Calculations on Mg$_{2}$P$_{4}$PbSi [I$\bar{4}$, #82] with MACE-MPA-0 (machine-learned potential) yield an elastic stiffness coefficient c$_{44}$ of 24.98 GPa, a ν$_{H}$ of 0.358, a polycrystalline P-wave velocity of 5.056 km/s, an isotropic aggregate V$_{S}$ of 2.377 km/s and a θ$_{D}$^el of 275.6 K.
Calculations on half-Heusler TiIrSb [F-43m] with DFT (PBEsol) yield an elastic stiffness coefficient c$_{44}$ of 72.50 GPa, a ν$_{H}$ of 0.328, a polycrystalline P-wave velocity of 4.984 km/s, an isotropic aggregate V$_{S}$ of 2.520 km/s and a θ$_{D}$^el of 315.4 K.
With MACE-MPA-0 (machine-learned potential), we obtain for Al$_{2}$N$_{4}$SnZn [I$\bar{4}$, #82] an elastic stiffness coefficient c$_{44}$ of 129.8 GPa, a ν$_{H}$ of 0.287, a polycrystalline P-wave velocity of 7.577 km/s, an isotropic aggregate V$_{S}$ of 4.140 km/s and a θ$_{D}$^el of 597.2 K.
Calculations on Ge$_{2}$PbSi$_{5}$ [I$\bar{4}$2m, #121] with PET-OMAD-S (machine-learned potential) yield an elastic stiffness coefficient c$_{44}$ of 49.29 GPa, a ν$_{H}$ of 0.272, a polycrystalline P-wave velocity of 5.173 km/s, an isotropic aggregate V$_{S}$ of 2.894 km/s and a θ$_{D}$^el of 339.2 K.
Calculations on Mg$_{2}$S$_{2}$Se$_{3}$Zn$_{3}$ [R3m, #160] with PET-OMAD-S (machine-learned potential) yield an elastic stiffness coefficient c$_{44}$ of 17.26 GPa, a ν$_{H}$ of 0.334, a polycrystalline P-wave velocity of 4.673 km/s, an isotropic aggregate V$_{S}$ of 2.334 km/s and a θ$_{D}$^el of 276.4 K.
With SevenNet-0 (machine-learned potential), we obtain for Hf$_{2}$OZr$_{2}$ [P4/mmm, #123] an elastic stiffness coefficient c$_{44}$ of 57.37 GPa, a ν$_{H}$ of 0.338, a polycrystalline P-wave velocity of 4.787 km/s, an isotropic aggregate V$_{S}$ of 2.368 km/s and a θ$_{D}$^el of 300.2 K.
With DFT-LDA, we obtain for CdHg$_{2}$Te$_{4}$Zn [P$\bar{4}$m2, #115] an elastic stiffness coefficient c$_{44}$ of 22.95 GPa, a ν$_{H}$ of 0.345, a polycrystalline P-wave velocity of 3.145 km/s, an isotropic aggregate V$_{S}$ of 1.530 km/s and a θ$_{D}$^el of 161.0 K.
With HSE06+D3(BJ), we obtain for PtS$_{6}$VZr [P3m1, #156] an elastic stiffness coefficient c$_{44}$ of 3.23 GPa and a maximum site-projected spin moment of 1.183 Bohr magnetons.
With PET-MAD-S 1.6 (machine-learned potential), we obtain for Ti2GaC [R-3m] an elastic stiffness coefficient c$_{44}$ of 91.03 GPa, a ν$_{H}$ of 0.212, a polycrystalline P-wave velocity of 7.081 km/s, an isotropic aggregate V$_{S}$ of 4.280 km/s and a θ$_{D}$^el of 589.7 K.
With r2SCAN meta-GGA, we obtain for Ca$_{2}$Rh [Fm$\bar{3}$m, #225] an elastic stiffness coefficient c$_{44}$ of 7.68 GPa, a ν$_{H}$ of 0.335, a polycrystalline P-wave velocity of 4.150 km/s, an isotropic aggregate V$_{S}$ of 2.068 km/s and a θ$_{D}$^el of 229.6 K.
Calculations on TaTiW$_{2}$ [Fm$\bar{3}$m, #225] with optB88-vdW yield an elastic stiffness coefficient c$_{44}$ of 60.20 GPa, a ν$_{H}$ of 0.378, a polycrystalline P-wave velocity of 4.469 km/s, an isotropic aggregate V$_{S}$ of 1.980 km/s and a θ$_{D}$^el of 261.2 K.
Calculations on AuBa$_{2}$ClO$_{2}$ [R$\bar{3}$m, #166] with PET-MAD-S 1.6 (machine-learned potential) yield an elastic stiffness coefficient c$_{44}$ of 10.07 GPa, a ν$_{H}$ of 0.362, a polycrystalline P-wave velocity of 3.277 km/s, an isotropic aggregate V$_{S}$ of 1.523 km/s and a θ$_{D}$^el of 172.0 K.
Calculations on Cd$_{2}$HgSTe$_{2}$ [I$\bar{4}$m2, #119] with DFT (PBEsol) yield an elastic stiffness coefficient c$_{44}$ of 20.39 GPa, a ν$_{H}$ of 0.359, a polycrystalline P-wave velocity of 3.221 km/s, an isotropic aggregate V$_{S}$ of 1.510 km/s and a θ$_{D}$^el of 161.3 K.
Calculations on InScZn$_{2}$ [P4/mmm, #123] with PET-OMat-S (machine-learned potential) yield an elastic stiffness coefficient c$_{44}$ of 47.89 GPa, a ν$_{H}$ of 0.314, a polycrystalline P-wave velocity of 4.115 km/s, an isotropic aggregate V$_{S}$ of 2.143 km/s and a θ$_{D}$^el of 268.4 K.
Calculations on ordered Ba$_{0.8}$Sr$_{0.2}$O [I4/m, #87] with MACE-MPA-0 (machine-learned potential) yield an elastic stiffness coefficient c$_{44}$ of 35.01 GPa, a ν$_{H}$ of 0.265, a polycrystalline P-wave velocity of 4.502 km/s, an isotropic aggregate V$_{S}$ of 2.547 km/s and a θ$_{D}$^el of 305.7 K.
With DFT (PBEsol), we obtain for CdHgLaSc [F$\bar{4}$3m, #216] an elastic stiffness coefficient c$_{44}$ of 24.88 GPa, a ν$_{H}$ of 0.385, a polycrystalline P-wave velocity of 3.228 km/s, an isotropic aggregate V$_{S}$ of 1.395 km/s and a θ$_{D}$^el of 160.2 K.